First-principles data

LiCu [P4/nmm] | r2SCAN+rVV10 | computed bandgap energy: 0.00 eV
Y3BiO6 [R-3] | DD-RSH-CAM with spin-orbit coupling | computed bandgap energy: 5.02 eV
CaYAlTiO6 [P-1] | r2SCAN | computed bandgap energy: 3.74 eV
InV2O5 [Cmcm] | r2SCAN | computed bandgap energy: 0.00 eV